NbMo2In9 [Fmmm] by r2SCAN+D3(BJ)-ATM => D(E) averaged from about 0.4 eV below to about 0.4 eV above EF 0.260 states/eV per atom, spin polarisation of the electronic states near the Fermi level 30.95 %, maximum local spin moment 1.028 μB
Co8RhPt [P4/m] by PBEsol+SOC => D(E) averaged from about 0.4 eV below to about 0.4 eV above EF 1.253 states/eV per atom, maximum local spin moment 1.723 μB, largest single-atom μ_orb (magnitude) 0.078 μB
La6FeRuBi2 [R3m] by AM05 => D(E) averaged from about 0.4 eV below to about 0.4 eV above EF 0.805 states/eV per atom
Ti4Ta4SiGe3 [Amm2], +2.4% biaxial strain in the (100) plane, other dimensions held by optB88-vdW => D(E) averaged from about 0.4 eV below to about 0.4 eV above EF 0.660 states/eV per atom
ZrTi5O3 [P31m] by SCAN => D(E) averaged from about 0.4 eV below to about 0.4 eV above EF 0.365 states/eV per atom
Ga2Al5P4Bi3 [R3m] by HSE06 hybrid DFT => D(E) averaged from about 0.4 eV below to about 0.4 eV above EF 0.041 states/eV per atom
Ba4In5GaSi2 [Imm2] by HSE06 hybrid DFT => D(E) averaged from about 0.4 eV below to about 0.4 eV above EF 0.386 states/eV per atom
CoPtCu10 [C2/m] by HSE06 hybrid DFT => D(E) averaged from about 0.4 eV below to about 0.4 eV above EF 0.232 states/eV per atom, spin polarisation of the electronic states near the Fermi level -4.27 %, maximum local spin moment 2.013 μB
TaTi3Co2 [Fmm2] by vdW-DF3-opt2 => D(E) averaged from about 0.4 eV below to about 0.4 eV above EF 1.332 states/eV per atom, enthalpy of mixing ΔH_mix from the I4/mcm end members Ta2Co and Ti2Co 13.89 meV per atom
Ga4N2AsSb [Pmm2] by HSE06 hybrid DFT => D(E) averaged from about 0.4 eV below to about 0.4 eV above EF 0.136 states/eV per atom, largest normal-mode wavenumber at the simulation cell's Brillouin-zone center 638.7 cm^-1
ordered WS1.5Se0.5 [Imm2] by optB88-vdW => D(E) averaged from about 0.4 eV below to about 0.4 eV above EF 0.454 states/eV per atom
YLuH4 [P4/mmm], superlattice period 1 + 1 by r2SCAN meta-GGA => D(E) averaged from about 0.4 eV below to about 0.4 eV above EF 0.200 states/eV per atom, directionally averaged bare plasma frequency 4.872 eV, free-carrier plasma energy in the ab plane 4.867 eV, c-axis unscreened plasma energy 4.882 eV, ρ × λ (directional average) 14.82 10⁻¹⁶ Ω m², ab-plane ρ × λ 14.69 10⁻¹⁶ Ω m²
TaSiTe [P4/nmm] by HSE06+D3(BJ) => D(E) averaged from about 0.4 eV below to about 0.4 eV above EF 0.366 states/eV per atom
W2O3 [R-3c] by HSE06 hybrid DFT => D(E) averaged from about 0.4 eV below to about 0.4 eV above EF 0.070 states/eV per atom
Mo3SnS7Te [P3m1], ε_[1-100] = -0.5%, uniaxial by r2SCAN+D3(BJ) => D(E) averaged from about 0.4 eV below to about 0.4 eV above EF 0.080 states/eV per atom, E(ε) − E(0) 0.280 meV per atom, tension-positive uniaxial stress -0.900 GPa
SrMgScPt2 [F222] by PBEsol+SOC => D(E) averaged from about 0.4 eV below to about 0.4 eV above EF 0.505 states/eV per atom